Relaxed structures from a DFT study of a Si vacancy near the interface of Al2O3 on Si(001)

They can include metastable forms and reference structures, such as a clean host or a free molecule. Learned potentials proposed many of the starting structures, and made any amorphous part.

A periodic cell (Al54H4O93Si103), relaxed in r2SCAN:
254
Lattice="10.8885 0 0 0 10.8885 0 0.0498 0.3116 31.9149" pbc="T T T"
O 4.031 7.042 0.088
Si 8.349 2.543 0.545
Si 0.239 5.258 0.52
Si 5.113 5.883 0.532
Si 5.997 10.382 0.49
Si 7.726 8.708 0.614
Si 10.679 0.395 0.671
Si 2.56 3.149 0.666
Si 3.039 8.21 0.687
Si 6.865 1.279 1.834
Si 1.391 6.909 1.794
Si 6.811 6.92 1.832
Si 1.431 1.499 1.929
Si 9.576 4.104 1.865
Si 9.49 9.631 1.856
Si 4.108 4.283 1.961
Si 4.31 9.615 1.988
Si 5.509 2.771 3.135
Si 8.208 5.522 3.147
Si 2.834 0.09 3.209
Si 0.029 8.247 3.152
Si 8.207 0.064 3.329
Si 0.012 2.784 3.311
Si 2.71 5.591 3.294
Si 5.539 8.199 3.361
Si 6.864 4.134 4.524
Si 9.566 6.878 4.543
Si 1.421 9.593 4.527
Si 4.161 1.454 4.577
Si 1.397 4.167 4.628
Si 9.578 1.412 4.666
Si 4.115 6.873 4.66
Si 6.888 9.563 4.688
Si 2.784 2.782 5.949
Si 5.499 5.466 5.933
Si 5.492 0.067 5.968
Si 8.199 2.796 5.957
Si 0.027 5.523 5.951
Si 2.75 8.246 5.958
Si 8.249 8.194 5.991
Si 0.077 10.915 5.95
Si 1.435 1.39 7.306
Si 6.863 1.414 7.33
Si 4.158 4.114 7.312
Si 9.574 4.142 7.315
Si 6.863 6.82 7.312
Si 1.412 6.861 7.32
Si 4.123 9.578 7.319
Si 9.617 9.557 7.327
Si 0.053 2.745 8.648
Si 5.508 2.768 8.691
Si 2.786 5.468 8.654
Si 8.223 5.48 8.689
Si 0.06 8.199 8.696
Si 5.489 8.186 8.657
Si 2.772 10.914 8.69
Si 8.242 10.921 8.669
Si 4.146 1.386 10.019
Si 9.603 1.387 10.048
Si 1.42 4.094 10.006
Si 4.16 6.79 10.034
Si 9.589 6.836 10.047
Si 6.87 9.541 10.007
Si 6.898 4.106 10.059
Si 1.408 9.545 10.062
Si 2.76 2.713 11.368
Si 8.262 2.75 11.427
Si 0.054 5.435 11.373
Si 5.547 5.448 11.427
Si 2.763 8.127 11.362
Si 8.21 8.18 11.399
Si 0.044 10.901 11.44
Si 5.541 10.937 11.352
Si 4.165 9.515 12.596
Si 4.187 3.998 12.7
Si 1.409 6.748 12.747
Si 1.421 1.379 12.789
Si 6.906 1.382 12.77
Si 9.632 4.107 12.81
Si 6.929 6.796 12.82
Si 9.515 9.554 12.788
Si 2.846 5.341 14.022
Si 10.852 8.099 14.05
Si 5.544 8.286 14.011
Si 2.856 10.832 13.999
Si 0.074 2.737 14.204
Si 5.487 2.652 14.155
Si 8.277 5.405 14.246
Si 8.189 10.933 14.225
Si 4.195 6.823 15.207
Si 1.39 9.477 15.238
Si 4.486 0.886 15.434
Si 1.672 3.931 15.513
Si 6.551 9.799 15.539
Si 9.522 1.472 15.621
Si 6.813 4.035 15.562
Si 9.568 6.882 15.636
Si 2.726 8.048 16.492
Si 0.228 10.959 16.592
Si 0.556 5.679 16.733
Si 5.692 5.801 16.655
Si 2.845 2.019 16.799
Si 7.81 8.172 16.994
Si 7.806 2.473 17.079
O 1.473 1.052 17.217
O 1.69 6.898 17.327
O 6.782 6.9 17.292
O 7.007 1.101 17.515
O 3.61 8.869 17.544
H 4.867 5.274 17.759
H 10.57 10.24 17.756
O 0.357 5.112 18.247
O 8.481 8.777 18.314
O 3.212 2.169 18.377
O 8.009 3.17 18.537
Al 1.899 1.117 19.171
Al 1.521 6.523 19.216
Al 3.351 9.225 19.201
Al 7.328 0.989 19.265
O 1.795 10.204 19.328
O 9.054 0.615 19.473
O 0.536 2.29 19.574
Al 0.82 4.032 19.6
O 2.41 4.936 19.687
O 5.48 7.859 19.815
O 5.551 4.873 19.885
O 7.991 5.613 19.874
O 2.466 7.868 19.919
Al 8.768 9.571 19.89
O 0.064 7.317 19.95
O 4.521 10.297 19.987
O 6.145 2.036 20.126
Al 7.398 3.853 20.118
Al 6.416 6.431 20.128
O 7.134 10.32 20.26
Al 0.97 8.906 20.399
Al 4.607 1.116 20.533
Al 9.967 1.678 20.517
Al 3.967 4.632 20.57
Al 9.44 6.391 20.625
O 2.83 1.282 20.688
O 10.65 4.9 20.653
Al 5.805 9.277 20.726
O 10.317 9.723 20.771
O 8.832 2.936 21.041
O 8.426 8.026 20.99
O 4.152 3.18 21.643
O 6.319 6.568 21.899
O 10.685 1.045 22.007
O 6.902 4.016 22.042
O 3.562 5.696 21.998
Al 2.63 2.232 22.107
O 1.522 3.62 22.103
O 5.16 0.934 22.214
O 1.478 9.364 22.151
Al 5.801 2.622 22.401
Al 10.626 4.618 22.376
O 9.13 5.726 22.371
O 5.903 9.359 22.535
Al 10.71 10.146 22.484
Al 8.403 8.34 22.74
Al 8.384 3.136 22.843
Al 4.833 6.625 22.776
Al 6.646 10.991 22.94
O 7.395 1.71 23.047
Al 2.312 4.939 22.974
Al 7.317 5.612 23.102
O 0.839 5.851 23.146
O 10.127 8.431 23.214
O 8.235 10.106 23.218
O 2.026 1.273 23.43
O 10.126 3.22 23.41
O 3.971 7.993 23.374
Al 2.465 8.861 23.472
Al 0.251 1.75 23.691
O 7.701 7.249 23.94
O 5.311 2.861 24.127
O 5.525 5.658 24.067
Al 0.061 7.148 24.078
Al 4.981 9.306 24.238
O 10.593 10.941 24.223
O 8.003 4.357 24.282
O 2.98 4.178 24.4
O 3.261 10.033 24.562
O 5.837 10.882 24.611
O 1.496 8.011 24.684
Al 4.729 4.345 24.797
Al 8.994 10.478 24.801
Al 2.201 0.58 25.127
Al 5.102 1.47 25.156
O 10.25 6.222 25.396
O 0.972 2.1 25.474
Al 8.856 5.109 25.591
Al 7.379 7.733 25.608
O 5.697 8.364 25.624
O 3.46 1.699 25.749
O 8.57 9.055 25.743
Al 2.276 3.264 25.898
O 8.508 0.612 26.192
Al 1.966 8.476 26.339
O 7.692 6.147 26.423
O 1.463 10.278 26.415
O 4.424 4.409 26.549
O 1.826 5.008 26.519
O 5.859 2.062 26.638
O 9.851 4.276 26.827
O 3.45 7.502 26.811
Al 0.251 5.771 26.964
Al 3.339 5.769 27.141
Al 7.343 1.4 27.21
O 0.772 7.551 27.259
Al 5.199 8.163 27.411
Al 8.214 9.788 27.381
Al 4.674 2.894 27.714
O 7.219 8.326 27.705
Al 0.391 10.91 27.717
O 2.688 2.963 27.803
Al 9.668 3.018 28.008
O 9.934 9.759 27.977
O 7.959 2.685 28.189
Al 7.588 6.613 28.161
O 10.587 1.543 28.348
O 5.624 6.571 28.26
O 7.044 10.92 28.254
O 4.655 9.479 28.354
O 9.417 6.894 28.531
Al 10.592 8.167 28.538
O 0.508 5.228 28.712
O 4.385 1.378 28.799
O 3.28 5.328 28.919
O 1.771 10.937 28.919
Al 2.657 1.555 28.969
O 5.573 3.801 28.971
Al 1.889 4.213 29.026
Al 5.43 10.784 29.129
O 7.935 5.244 29.289
Al 4.992 5.43 29.43
Al 7.256 3.658 29.543
Al 9.783 5.418 29.637
O 9.89 3.53 29.705
O 0.522 8.57 29.945
O 1.604 2.667 29.952
Al 10.8 2.059 30.197
Al 1.392 9.931 30.373
O 5.68 10.907 30.846
O 0.378 0.403 31.021
O 5.564 5.541 31.033
H 8.183 8.638 31.141
O 7.52 3.153 31.156
O 10.277 6.008 31.184
H 3.438 2.847 31.504
O 2.634 9.578 31.47
O 9.758 1.939 31.869
O 1.512 4.534 31.903

A periodic cell (Al54H4O93Si103), relaxed in r2SCAN:
254
Lattice="10.8885 0 0 0 10.8885 0 0.0498 0.3116 31.9149" pbc="T T T"
O 4.065 7.051 0.089
Si 0.262 5.266 0.528
Si 5.132 5.877 0.531
Si 6.023 10.408 0.484
Si 8.372 2.55 0.55
Si 7.754 8.732 0.624
Si 10.712 0.408 0.689
Si 2.585 3.163 0.683
Si 3.069 8.217 0.687
Si 6.892 1.297 1.848
Si 1.417 6.927 1.801
Si 6.837 6.933 1.828
Si 9.597 4.12 1.875
Si 9.519 9.652 1.875
Si 1.457 1.52 1.953
Si 4.132 4.299 1.982
Si 4.333 9.638 1.984
Si 2.873 0.117 3.229
Si 5.547 2.797 3.156
Si 8.241 5.551 3.16
Si 0.067 8.274 3.169
Si 8.242 0.094 3.348
Si 0.04 2.814 3.331
Si 2.741 5.622 3.311
Si 5.57 8.226 3.361
Si 6.9 4.169 4.547
Si 4.2 1.485 4.601
Si 1.425 4.205 4.648
Si 9.601 6.911 4.562
Si 1.457 9.625 4.552
Si 9.609 1.446 4.693
Si 4.148 6.91 4.676
Si 6.919 9.591 4.699
Si 0.118 0.067 5.978
Si 5.539 0.102 5.995
Si 2.824 2.828 5.965
Si 8.239 2.839 5.989
Si 5.537 5.508 5.955
Si 0.064 5.567 5.98
Si 8.288 8.236 6.009
Si 2.791 8.287 5.988
Si 1.482 1.442 7.327
Si 4.191 4.163 7.34
Si 6.903 6.866 7.334
Si 6.905 1.457 7.366
Si 9.616 4.189 7.35
Si 1.449 6.908 7.355
Si 4.169 9.622 7.353
Si 9.652 9.601 7.356
Si 2.827 0.093 8.716
Si 8.3 0.091 8.713
Si 0.116 2.805 8.68
Si 5.537 2.813 8.722
Si 2.83 5.522 8.694
Si 8.257 5.532 8.718
Si 5.54 8.232 8.694
Si 0.1 8.255 8.733
Si 6.917 9.601 10.043
Si 4.185 1.446 10.085
Si 9.675 1.457 10.088
Si 1.48 4.146 10.061
Si 6.921 4.157 10.081
Si 4.201 6.851 10.079
Si 9.626 6.883 10.082
Si 1.456 9.63 10.078
Si 8.316 2.829 11.438
Si 0.1 5.488 11.411
Si 2.806 8.225 11.38
Si 8.265 8.251 11.431
Si 5.598 10.995 11.407
Si 0.147 0.113 11.492
Si 2.812 2.776 11.463
Si 5.566 5.476 11.472
Si 1.472 6.829 12.74
Si 4.19 9.606 12.663
Si 7.006 1.442 12.795
Si 4.227 4.053 12.83
Si 6.954 6.849 12.808
Si 9.618 9.635 12.786
Si 1.483 1.473 12.939
Si 9.685 4.143 12.852
Si 5.549 8.291 14.011
Si 2.793 5.407 14.078
Si 0.063 8.205 14.053
Si 5.616 2.674 14.237
Si 8.35 5.53 14.218
Si 2.955 10.929 14.164
Si 8.314 10.988 14.238
Si 0.091 2.839 14.345
Si 4.159 6.889 15.253
Si 1.444 9.585 15.317
Si 6.638 9.825 15.437
Si 4.834 0.732 15.482
Si 6.943 4.15 15.547
Si 1.652 4.069 15.637
Si 9.553 7.077 15.605
Si 9.58 1.457 15.796
Si 0.439 5.81 16.577
Si 5.731 5.85 16.589
Si 2.708 8.117 16.588
Si 0.159 10.759 16.847
Si 7.8 8.268 16.967
Si 7.915 2.705 17.17
O 6.825 6.956 17.179
O 1.586 6.985 17.316
H 10.155 9.724 17.422
Si 4.838 1.361 17.731
O 6.581 1.736 17.768
H 5.024 5.288 17.754
O 3.534 8.825 17.786
O 1.229 0.257 18.021
O 0.065 5.311 18.126
O 3.498 2.147 18.232
O 8.267 8.842 18.402
O 8.447 3.287 18.584
Al 1.999 1.469 18.923
O 5.141 0.383 19.059
Al 1.239 6.507 19.091
Al 0.47 4.113 19.36
Al 3.874 8.375 19.402
Al 6.949 0.881 19.525
O 0.5 2.374 19.494
O 5.531 7.72 19.525
O 8.773 0.618 19.578
O 2.09 4.916 19.603
O 5.059 4.904 19.818
O 7.809 5.532 19.898
O 2.225 7.82 19.884
Al 8.642 9.606 19.948
Al 6.172 6.157 20.012
O 10.719 7.252 20.01
Al 7.716 3.713 20.219
O 6.529 2.354 20.379
O 2.639 0.916 20.524
Al 9.946 1.623 20.489
Al 3.585 4.532 20.531
O 10.456 4.907 20.579
O 6.975 10.215 20.57
Al 4.274 11.089 20.624
Al 9.235 6.348 20.681
Al 0.772 8.591 20.666
O 10.276 9.696 20.722
O 4.289 9.368 20.802
Al 6.074 8.663 21.035
O 8.185 8.053 21.074
O 9.046 2.987 21.244
O 3.897 3.056 21.511
O 6.041 6.74 21.741
Al 2.47 2.04 21.933
O 5.145 0.782 22.01
O 10.692 0.996 21.969
O 3.305 5.614 21.995
Al 5.721 2.56 22.066
O 1.324 3.429 22.112
O 6.877 4.075 22.074
O 1.367 9.277 22.199
Al 10.428 4.415 22.272
O 8.975 5.653 22.369
Al 10.543 10.132 22.516
Al 4.618 6.516 22.73
O 6.219 9.134 22.797
Al 6.675 10.927 22.81
Al 8.239 8.389 22.863
O 7.308 1.669 22.971
Al 8.266 3.1 23.009
Al 2.106 4.767 22.974
Al 7.217 5.568 23.14
O 0.646 5.697 23.09
O 8.412 10.207 23.135
O 10.03 8.326 23.162
O 3.958 7.976 23.35
O 2.029 1.157 23.371
Al 2.437 8.816 23.487
O 10.021 3.143 23.56
Al 0.257 1.731 23.678
O 5.202 2.789 23.902
O 5.437 5.582 23.942
Al 10.876 7.048 24.036
O 7.623 7.163 23.985
O 10.618 10.913 24.233
Al 5.008 9.236 24.281
O 2.895 4.12 24.376
O 7.883 4.317 24.37
O 5.812 10.861 24.512
O 1.45 7.91 24.646
O 3.247 9.958 24.585
Al 4.662 4.241 24.676
Al 8.997 10.542 24.808
Al 5.106 1.467 25.033
Al 2.205 0.536 25.105
O 0.997 2.042 25.437
O 10.196 6.187 25.406
Al 8.818 5.064 25.626
O 3.478 1.662 25.705
Al 7.349 7.697 25.668
O 5.662 8.315 25.676
O 8.472 9.099 25.668
Al 2.268 3.217 25.887
O 8.53 0.668 26.174
Al 1.927 8.427 26.304
O 1.45 10.231 26.403
O 5.877 2.092 26.517
O 4.406 4.376 26.453
O 1.797 4.969 26.502
O 7.671 6.11 26.464
O 9.835 4.234 26.843
O 3.417 7.466 26.801
Al 0.227 5.736 26.959
Al 3.321 5.723 27.085
Al 7.323 1.413 27.17
O 0.737 7.517 27.238
Al 5.149 8.127 27.441
Al 8.194 9.78 27.356
Al 4.685 2.877 27.638
O 7.247 8.3 27.685
Al 0.395 10.879 27.716
O 2.691 2.937 27.762
O 9.915 9.733 27.922
Al 9.652 2.977 28.026
O 7.939 2.655 28.205
Al 7.585 6.592 28.195
O 7.012 10.91 28.183
O 5.628 6.565 28.284
O 10.588 1.511 28.355
O 4.653 9.44 28.401
Al 10.576 8.15 28.523
O 9.406 6.875 28.555
O 4.407 1.362 28.735
O 0.505 5.213 28.705
Al 2.679 1.545 28.942
O 5.565 3.787 28.922
O 3.28 5.299 28.866
O 1.787 10.931 28.905
Al 1.887 4.195 28.993
Al 5.434 10.772 29.122
O 7.933 5.217 29.31
Al 4.975 5.404 29.421
Al 7.233 3.638 29.551
O 9.904 3.508 29.708
Al 9.788 5.394 29.65
O 1.631 2.659 29.928
O 0.516 8.603 29.906
Al 10.828 2.049 30.207
Al 1.413 9.934 30.369
O 5.716 10.938 30.831
O 0.418 0.411 31.037
O 5.538 5.502 31.028
H 8.221 8.67 31.15
O 7.533 3.139 31.159
O 10.305 6.003 31.182
O 2.662 9.561 31.448
H 3.453 2.859 31.514
O 9.787 1.945 31.877
O 1.534 4.539 31.911

A periodic cell (Al54H4O93Si103), relaxed in r2SCAN:
254
Lattice="10.8885 0 0 0 10.8885 0 0.0498 0.3116 31.9149" pbc="T T T"
O 4.11 7.089 0.092
Si 0.295 5.289 0.513
Si 5.172 5.908 0.522
Si 6.062 10.425 0.488
Si 8.406 2.573 0.554
Si 7.807 8.762 0.62
Si 10.75 0.427 0.683
Si 2.63 3.196 0.662
Si 3.103 8.247 0.684
Si 1.459 6.949 1.794
Si 6.89 6.957 1.815
Si 6.937 1.317 1.853
Si 1.51 1.546 1.93
Si 9.645 4.143 1.871
Si 9.568 9.678 1.881
Si 4.181 4.324 1.972
Si 4.378 9.659 1.984
Si 2.929 0.152 3.219
Si 5.602 2.829 3.153
Si 8.299 5.582 3.153
Si 0.125 8.304 3.169
Si 0.104 2.843 3.318
Si 2.796 5.651 3.303
Si 8.299 0.123 3.351
Si 5.629 8.252 3.352
Si 6.965 4.199 4.541
Si 1.523 9.658 4.544
Si 4.26 1.512 4.597
Si 1.49 4.23 4.64
Si 9.664 6.938 4.559
Si 9.679 1.477 4.685
Si 4.213 6.937 4.668
Si 6.981 9.614 4.695
Si 5.609 5.542 5.95
Si 0.193 0.104 5.972
Si 5.61 0.132 5.989
Si 2.892 2.859 5.96
Si 8.315 2.873 5.98
Si 0.137 5.598 5.974
Si 2.868 8.325 5.978
Si 8.358 8.266 6.007
Si 1.556 1.477 7.33
Si 4.271 4.189 7.328
Si 9.693 4.221 7.347
Si 1.532 6.942 7.34
Si 6.98 6.895 7.335
Si 9.731 9.636 7.343
Si 6.988 1.486 7.353
Si 4.248 9.654 7.353
Si 2.919 0.139 8.716
Si 8.386 0.124 8.704
Si 0.192 2.842 8.687
Si 5.634 2.85 8.707
Si 2.918 5.556 8.676
Si 8.345 5.566 8.721
Si 0.191 8.298 8.714
Si 5.623 8.263 8.697
Si 1.568 4.195 10.048
Si 7.011 9.634 10.038
Si 4.291 1.499 10.079
Si 9.748 1.488 10.094
Si 7.013 4.184 10.083
Si 4.296 6.861 10.074
Si 9.725 6.933 10.065
Si 1.551 9.665 10.063
Si 5.702 0.146 11.4
Si 2.935 2.858 11.446
Si 0.196 5.546 11.397
Si 2.903 8.246 11.35
Si 8.363 8.28 11.426
Si 0.25 0.154 11.477
Si 8.397 2.861 11.463
Si 5.673 5.497 11.485
Si 4.309 9.605 12.613
Si 1.588 6.867 12.737
Si 7.064 1.49 12.84
Si 9.785 4.208 12.831
Si 7.082 6.855 12.816
Si 9.728 9.666 12.77
Si 1.62 1.531 12.874
Si 4.338 4.099 12.879
Si 0.143 8.209 14.044
Si 5.71 8.345 13.98
Si 2.94 5.517 14.118
Si 3.113 10.993 14.061
Si 8.444 11.021 14.239
Si 5.673 2.692 14.345
Si 0.298 2.963 14.259
Si 8.448 5.529 14.264
Si 1.562 9.695 15.194
Si 4.304 7.039 15.292
Si 6.787 9.843 15.448
Si 4.942 0.643 15.535
Si 1.796 4.163 15.644
Si 7.022 4.158 15.625
Si 9.695 7.063 15.642
Si 9.694 1.74 15.657
Si 10.806 10.777 16.349
Si 5.827 5.908 16.624
Si 2.767 8.284 16.553
Si 0.667 5.93 16.68
Si 7.948 8.268 16.968
Si 8.023 2.655 17.217
O 6.947 6.987 17.201
O 1.746 7.145 17.179
H 10.064 9.873 17.246
Si 3.948 0.19 17.628
O 7.039 1.417 17.601
O 2.546 0.938 17.826
H 5.098 5.377 17.789
O 3.544 9.234 17.813
O 0.286 5.306 18.172
O 8.436 8.825 18.395
O 8.532 3.354 18.59
O 4.887 0.433 18.961
Al 0.578 3.833 19.231
O 1.101 9.993 19.21
Al 1.554 0.737 19.255
Al 6.862 0.896 19.309
O 0.343 2.091 19.442
O 5.334 7.658 19.473
Al 3.67 8.326 19.456
O 2.177 4.567 19.622
O 8.682 0.621 19.655
Al 1.016 6.159 19.71
O 5.098 4.776 19.813
O 7.755 5.578 19.869
O 2.168 7.527 19.919
Al 8.519 9.677 19.947
Al 6.076 6.136 19.97
O 10.572 7.293 20.137
Al 7.679 3.734 20.185
O 6.523 2.333 20.301
O 6.774 10.154 20.277
Al 0.656 8.817 20.401
O 10.769 4.863 20.506
O 2.66 0.953 20.635
Al 9.818 1.588 20.566
Al 3.639 4.416 20.567
Al 4.264 11.08 20.637
Al 9.03 6.554 20.703
O 4.17 9.353 20.794
O 9.994 9.654 20.904
Al 5.972 8.661 20.973
O 7.982 8.079 21.085
O 9.076 3.098 21.231
O 3.959 3.017 21.608
O 5.945 6.717 21.696
O 5.161 0.759 22.006
O 10.633 0.982 22.004
Al 2.524 2.027 22.031
Al 5.749 2.531 22.041
O 6.864 4.068 22.044
O 3.257 5.546 21.98
O 1.278 9.255 22.124
O 1.314 3.335 22.212
Al 10.394 4.393 22.182
O 8.961 5.662 22.271
Al 10.523 10.084 22.545
Al 4.544 6.489 22.707
O 6.134 9.164 22.745
O 7.296 1.687 22.929
Al 8.136 8.447 22.874
Al 6.607 10.952 22.922
Al 8.247 3.124 23.016
Al 2.06 4.731 22.997
Al 7.161 5.574 23.103
O 0.605 5.676 23.052
O 9.913 8.337 23.237
O 8.281 10.228 23.238
O 3.892 7.954 23.318
O 2.008 1.095 23.405
Al 2.36 8.806 23.405
O 9.984 3.158 23.552
Al 0.238 1.743 23.659
O 5.22 2.762 23.946
O 5.394 5.567 23.913
Al 10.824 7.037 23.991
O 7.549 7.165 23.951
O 10.593 10.898 24.25
O 7.854 4.356 24.34
Al 4.928 9.207 24.268
O 2.885 4.1 24.391
O 5.726 10.845 24.547
O 1.4 7.895 24.596
O 3.175 9.896 24.59
Al 4.653 4.224 24.678
Al 8.993 10.505 24.849
Al 2.151 0.501 25.117
Al 5.056 1.459 25.082
O 0.958 2.044 25.438
O 10.182 6.164 25.377
Al 8.8 5.063 25.612
Al 7.313 7.687 25.647
O 3.428 1.629 25.727
O 5.63 8.309 25.664
O 8.455 9.065 25.712
Al 2.244 3.194 25.889
O 8.5 0.641 26.202
Al 1.903 8.419 26.245
O 1.407 10.215 26.409
O 4.41 4.37 26.461
O 1.792 4.955 26.508
O 7.66 6.117 26.456
O 5.848 2.067 26.558
O 9.807 4.231 26.835
O 3.392 7.464 26.783
Al 0.219 5.731 26.928
Al 3.32 5.723 27.079
Al 7.303 1.396 27.2
O 0.713 7.512 27.201
Al 5.129 8.13 27.441
Al 8.167 9.76 27.386
Al 4.673 2.884 27.665
O 7.192 8.298 27.712
Al 0.371 10.875 27.724
O 2.684 2.936 27.766
O 9.893 9.732 27.948
Al 9.633 2.98 28.023
O 7.922 2.649 28.221
Al 7.567 6.596 28.189
O 6.995 10.9 28.218
O 5.595 6.55 28.263
O 10.572 1.514 28.359
O 4.628 9.437 28.416
Al 10.58 8.145 28.509
O 9.383 6.897 28.57
O 0.483 5.222 28.686
O 4.392 1.365 28.767
Al 2.664 1.551 28.947
O 5.554 3.787 28.948
O 3.266 5.3 28.867
O 1.775 10.94 28.899
Al 1.868 4.204 28.971
Al 5.413 10.768 29.138
O 7.924 5.221 29.303
Al 4.959 5.408 29.421
Al 7.228 3.645 29.563
Al 9.779 5.408 29.641
O 9.895 3.517 29.704
O 1.619 2.674 29.931
O 0.551 8.589 29.881
Al 10.822 2.056 30.195
Al 1.424 9.932 30.356
O 5.726 10.944 30.845
O 0.424 0.41 31.029
O 5.554 5.529 31.018
H 8.284 8.708 31.148
O 7.55 3.167 31.177
O 10.322 6.008 31.174
H 3.494 2.906 31.482
O 2.671 9.587 31.452
O 9.816 1.964 31.88
O 1.578 4.576 31.906
